Simulation summary

1. RuGe (space group P63/mmc): DFT (PBE) ΔEf 0.25 eV/atom
2. NbZrN2 (space group Imma, orthorhombic): SCAN (remark: doubtful: it includes the strain energy of another functional's geometry) ΔEf -1.51 eV/atom
3. Ga4Te2SeS (space group Cm, monoclinic): PET-OMAD-S+D3(BJ) (machine-learned potential) ΔEf -0.42 eV/atom
4. TiHfSe4 (space group P-4m2, tetragonal): PET-OMat-S (machine-learned potential) ΔEf -0.88 eV/atom
5. InSc2YN4 (space group R3m, rhombohedral): DFT (PBE) ΔEf -1.27 eV/atom
6. NbTi3ZrN5 (space group I4mm, tetragonal): LAK ΔEf -1.64 eV/atom
7. CuAgLi (space group Imma, orthorhombic): DFT-LDA (remark: doubtful: it includes the strain energy of another functional's geometry) ΔEf -0.01 eV/atom
8. CuMgO2 (space group P-6m2, hexagonal): DFT (PBEsol) ΔEf -1.65 eV/atom
9. Ga2Tl2SSe3 (space group P3m1, trigonal): PBE+D3(BJ) ΔEf -0.35 eV/atom
10. TaCrMoC3 (space group P3m1): DFT (PBE) ΔEf -0.13 eV/atom
11. ZnSnPBi (space group I212121): r2SCAN meta-GGA ΔEf -0.04 eV/atom
12. LaYAl2O6 (space group P4/mmm): DFT (PBE) ΔEf -3.19 eV/atom
13. IrRu2 (space group C2/c, monoclinic): TPSS (remark: doubtful: it includes the strain energy of another functional's geometry) ΔEf -0.03 eV/atom
14. Sc2GaN3 (space group P3m1, trigonal): PET-MAD-S 1.6 (machine-learned potential) ΔEf -1.47 eV/atom
15. Sb2AlP3 (space group P-3m1): DFT-LDA ΔEf -0.01 eV/atom
16. Ti2W2S7Se (space group Pm, monoclinic): r2SCAN+rVV10 (remark: doubtful: it includes the strain energy of another functional's geometry) ΔEf -1.10 eV/atom
17. Al13Cr4Si4 (space group F-43m, cubic): DFT (PBE) ΔEf -0.18 eV/atom
18. Zn2MgO3 (space group P3m1, trigonal), P3m1 atomic arrangement with 17% mixed pairs: LAK (remark: doubtful: it includes the strain energy of another functional's geometry) ΔEf -2.18 eV/atom
19. HgCd2Te3 (space group C222, orthorhombic): MACE-MPA-0 (machine-learned potential) ΔEf -0.39 eV/atom
20. Ga2PSb (space group P-4m2, tetragonal), P-4m2 atomic arrangement with 33% mixed pairs: WC (remark: doubtful: it includes the strain energy of another functional's geometry) ΔEf -0.20 eV/atom
21. niobium monophosphide (space group P63/mmc, hexagonal), initially NiAs-type: r2SCAN meta-GGA (remark: doubtful: it includes the strain energy of another functional's geometry) ΔEf -1.02 eV/atom
22. Zn2SnGeO6 (space group R3): DFT-LDA ΔEf -1.90 eV/atom
23. NbK3O8 (space group I-42m, tetragonal): DFT-LDA (remark: doubtful: it includes the strain energy of another functional's geometry) ΔEf -1.71 eV/atom
24. TaZrC (space group P3m1, trigonal): DFT (PBE) ΔEf -0.59 eV/atom
25. WHf2 (space group Cmmm, orthorhombic): PET-MAD-S 1.6 (machine-learned potential) ΔEf 0.16 eV/atom
26. Ti2PbCaO6 (space group P4mm, tetragonal): MACE-MPA-0 (machine-learned potential) ΔEf -2.86 eV/atom
27. Zn3Cd2O5 (space group Imm2, orthorhombic): SevenNet-l3i5 (machine-learned potential) ΔEf -1.25 eV/atom
28. silver diphosphide (space group P21/c, monoclinic): DFT (PBEsol) ΔEf -0.04 eV/atom; vs lab value: formation enthalpy = -10.7 kcal/mol (298 K)
29. PbScPI2 (space group P-6m2, hexagonal): DFT-LDA (remark: doubtful: it includes the strain energy of another functional's geometry) ΔEf -0.61 eV/atom
30. SnTa3S6 (space group P63/mcm, hexagonal): DFT (PBE) (remark: doubtful: it includes the strain energy of another functional's geometry) ΔEf -1.04 eV/atom
31. ZrSnO4 (space group P-4m2): DFT-LDA (remark: doubtful: it includes the strain energy of another functional's geometry) ΔEf -2.90 eV/atom
32. SiWO5 (space group Pm, monoclinic): DFT (PBEsol) ΔEf -2.19 eV/atom